First-principles data

In the lab, ZnTe (F-43m) shows a surface energy of 0.56 J/m² ((110) face, fracture energy, fracture experiments). At the r2SCAN+rVV10 level, hexagonal ZnTe in P6₃mc, hexagonal shows a weighted surface energy of the Wulff shape of 0.47 J/m² and a flatness of the equilibrium crystal shape of 1. At the r2SCAN level, NaLa7Ru3Rh4Si5 in Imm2 shows a weighted surface energy of the Wulff shape of 0.58 J/m², a dominant facet family's share of the equilibrium crystal shape (ECS) area of 65 %, a flatness of the equilibrium crystal shape of 3.76, a degree of elongation of the equilibrium particle shape of 1.01, a Wadell sphericity of the Wulff polyhedron of 0.69 and a formation energy ΔE_f for a 5 nm crystallite of -0.659 eV per atom. According to r2SCAN+rVV10, hexagonal gallium aluminum arsenide (GaAlAs₂) in P6₃mc, hexagonal has a weighted surface energy of the Wulff shape of 0.95 J/m² and a flatness of the equilibrium crystal shape of 1. According to r2SCAN+rVV10, zinc-blende BeSe in F4̄3m, cubic has a weighted surface energy of the Wulff shape of 0.72 J/m², a dominant facet family's share of the equilibrium crystal shape (ECS) area of 100 %, a flatness of the equilibrium crystal shape of 1, a degree of elongation of the equilibrium particle shape of 1, a Wadell sphericity of the Wulff polyhedron of 0.90 and a formation energy ΔE_f for a 5 nm crystallite of -0.841 eV per atom. According to r2SCAN, RbSc3Zr2N6 in P-3m1 (face: (0 1 4)) has a weighted surface energy of the Wulff shape of 0.89 J/m², a dominant facet family's share of the equilibrium crystal shape (ECS) area of 59 %, a flatness of the equilibrium crystal shape of 2.1, a degree of elongation of the equilibrium particle shape of 1, a Wadell sphericity of the Wulff polyhedron of 0.77 and a formation energy ΔE_f for a 5 nm crystallite of -1.716 eV per atom. At the r2SCAN level, hexagonal Cu₂SiO₃ in P6₃/m, hexagonal shows a weighted surface energy of the Wulff shape of 0.27 J/m², a flatness of the equilibrium crystal shape of 1, a degree of elongation of the equilibrium particle shape of 3.16, a Wadell sphericity of the Wulff polyhedron of 0.76 and a formation energy ΔE_f for a 5 nm crystallite of -1.570 eV per atom. According to r2SCAN+rVV10, rhombohedral NaSr₄Cu₂Si₂Cl₃ in R3̄m, rhombohedral has a weighted surface energy of the Wulff shape of 0.63 J/m², a dominant facet family's share of the equilibrium crystal shape (ECS) area of 36 %, a flatness of the equilibrium crystal shape of 1.76, a degree of elongation of the equilibrium particle shape of 1, a Wadell sphericity of the Wulff polyhedron of 0.90 and a formation energy ΔE_f for a 5 nm crystallite of -1.231 eV per atom. At the r2SCAN level, V13In2 in P4/mmm shows a weighted surface energy of the Wulff shape of 1.23 J/m², a dominant facet family's share of the equilibrium crystal shape (ECS) area of 59 % and a degree of elongation of the equilibrium particle shape of 1. According to PBEsol, Cs2SiSe3 in C2/m has a weighted surface energy of the Wulff shape of 0.13 J/m², a dominant facet family's share of the equilibrium crystal shape (ECS) area of 48 %, a flatness of the equilibrium crystal shape of 1.23, a degree of elongation of the equilibrium particle shape of 1.38, a Wadell sphericity of the Wulff polyhedron of 0.87 and a formation energy ΔE_f for a 5 nm crystallite of -0.965 eV per atom. According to r2SCAN, tetragonal Hf-Pt compound HfPt₄ in P4/m, tetragonal has a weighted surface energy of the Wulff shape of 2.02 J/m², a flatness of the equilibrium crystal shape of 1, a degree of elongation of the equilibrium particle shape of 1.04, a Wadell sphericity of the Wulff polyhedron of 0.93 and a formation energy ΔE_f for a 5 nm crystallite of -0.656 eV per atom. According to r2SCAN, CsDy2Ru6Ge4As2 in I4/mmm has a weighted surface energy of the Wulff shape of 0.71 J/m², a dominant facet family's share of the equilibrium crystal shape (ECS) area of 68 %, a flatness of the equilibrium crystal shape of 4.56, a degree of elongation of the equilibrium particle shape of 1, a Wadell sphericity of the Wulff polyhedron of 0.65 and a formation energy ΔE_f for a 5 nm crystallite of -0.484 eV per atom. At the r2SCAN level, trigonal ScGe₅Nb₁₈S₃₆ in P321, trigonal shows a weighted surface energy of the Wulff shape of 0.21 J/m², a dominant facet family's share of the equilibrium crystal shape (ECS) area of 85 %, a flatness of the equilibrium crystal shape of 11.35, a degree of elongation of the equilibrium particle shape of 1 and a Wadell sphericity of the Wulff polyhedron of 0.41. At the r2SCAN+rVV10 level, orthorhombic CsAgUTeS₂ in Cmcm, orthorhombic shows a weighted surface energy of the Wulff shape of 0.41 J/m², a dominant facet family's share of the equilibrium crystal shape (ECS) area of 32 %, a flatness of the equilibrium crystal shape of 1.55, a degree of elongation of the equilibrium particle shape of 1.02, a Wadell sphericity of the Wulff polyhedron of 0.89 and a formation energy ΔE_f for a 5 nm crystallite of -1.132 eV per atom. According to r2SCAN+rVV10, tetragonal rubidium magnesium telluride (Rb₂Mg₇Te₈) in P4̄m2, tetragonal has a weighted surface energy of the Wulff shape of 0.33 J/m², a dominant facet family's share of the equilibrium crystal shape (ECS) area of 52 %, a flatness of the equilibrium crystal shape of 2.35, a degree of elongation of the equilibrium particle shape of 1, a Wadell sphericity of the Wulff polyhedron of 0.79 and a formation energy ΔE_f for a 5 nm crystallite of -0.944 eV per atom. According to PBEsol, orthorhombic vanadium nickel boride (VNiB₃) in Cmcm, orthorhombic (face: (0 1 0)) has a weighted surface energy of the Wulff shape of 2.26 J/m², a dominant facet family's share of the equilibrium crystal shape (ECS) area of 66 %, a flatness of the equilibrium crystal shape of 1.15, a degree of elongation of the equilibrium particle shape of 1.06, a Wadell sphericity of the Wulff polyhedron of 0.89 and a formation energy ΔE_f for a 5 nm crystallite of -0.457 eV per atom. At the r2SCAN level, Li3GaN2 in Ia-3 shows a weighted surface energy of the Wulff shape of 0.95 J/m², a flatness of the equilibrium crystal shape of 1, a degree of elongation of the equilibrium particle shape of 1 and a formation energy ΔE_f for a 5 nm crystallite of -0.580 eV per atom. According to r2SCAN, orthorhombic strontium manganese oxide (SrMnO₃) in Pnma, orthorhombic has a weighted surface energy of the Wulff shape of 0.87 J/m², a dominant facet family's share of the equilibrium crystal shape (ECS) area of 46 %, a flatness of the equilibrium crystal shape of 1.07, a degree of elongation of the equilibrium particle shape of 2.13, a Wadell sphericity of the Wulff polyhedron of 0.86 and a formation energy ΔE_f for a 5 nm crystallite of -2.507 eV per atom. According to r2SCAN, trigonal Zr₃Ta₆PbSnC₇ in P3m1, trigonal (face: (1 0 6)) has a weighted surface energy of the Wulff shape of 0.68 J/m², a dominant facet family's share of the equilibrium crystal shape (ECS) area of 71 %, a flatness of the equilibrium crystal shape of 5.41, a degree of elongation of the equilibrium particle shape of 1, a Wadell sphericity of the Wulff polyhedron of 0.57 and a formation energy ΔE_f for a 5 nm crystallite of -0.573 eV per atom. According to r2SCAN, Li2Ti4N5 in P-3m1 has a weighted surface energy of the Wulff shape of 0.59 J/m², a dominant facet family's share of the equilibrium crystal shape (ECS) area of 67 %, a flatness of the equilibrium crystal shape of 4.64, a degree of elongation of the equilibrium particle shape of 1, a Wadell sphericity of the Wulff polyhedron of 0.60 and a formation energy ΔE_f for a 5 nm crystallite of -1.551 eV per atom. At the r2SCAN+rVV10 level, tetragonal cesium mercury tin telluride (Cs₂HgSnTe₄) in I4̄2m, tetragonal shows a weighted surface energy of the Wulff shape of 0.31 J/m², a dominant facet family's share of the equilibrium crystal shape (ECS) area of 29 %, a flatness of the equilibrium crystal shape of 1, a degree of elongation of the equilibrium particle shape of 1.4, a Wadell sphericity of the Wulff polyhedron of 0.96 and a formation energy ΔE_f for a 5 nm crystallite of -0.636 eV per atom. According to r2SCAN, Sc4O4N in R-3m has a weighted surface energy of the Wulff shape of 0.60 J/m², a dominant facet family's share of the equilibrium crystal shape (ECS) area of 69 %, a flatness of the equilibrium crystal shape of 4.11, a degree of elongation of the equilibrium particle shape of 1, a Wadell sphericity of the Wulff polyhedron of 0.64 and a formation energy ΔE_f for a 5 nm crystallite of -3.193 eV per atom. At the r2SCAN level, trigonal cesium zirconium bismuth nitride (CsZr₉Bi₆N₆) in P31m, trigonal shows a weighted surface energy of the Wulff shape of 0.39 J/m², a dominant facet family's share of the equilibrium crystal shape (ECS) area of 56 %, a flatness of the equilibrium crystal shape of 2.61, a degree of elongation of the equilibrium particle shape of 1, a Wadell sphericity of the Wulff polyhedron of 0.74 and a formation energy ΔE_f for a 5 nm crystallite of -1.103 eV per atom. At the r2SCAN+rVV10 level, Hf11N12 in R-3m shows a weighted surface energy of the Wulff shape of 0.92 J/m², a dominant facet family's share of the equilibrium crystal shape (ECS) area of 71 %, a flatness of the equilibrium crystal shape of 4.65, a degree of elongation of the equilibrium particle shape of 1, a Wadell sphericity of the Wulff polyhedron of 0.62 and a formation energy ΔE_f for a 5 nm crystallite of -1.800 eV per atom. At the r2SCAN level, tetragonal manganese tin carbide (Mn₈SnC₄) in I4/m, tetragonal shows a weighted surface energy of the Wulff shape of 1.55 J/m², a dominant facet family's share of the equilibrium crystal shape (ECS) area of 41 %, a flatness of the equilibrium crystal shape of 1, a degree of elongation of the equilibrium particle shape of 1.07, a Wadell sphericity of the Wulff polyhedron of 0.94 and a formation energy ΔE_f for a 5 nm crystallite of 0.104 eV per atom.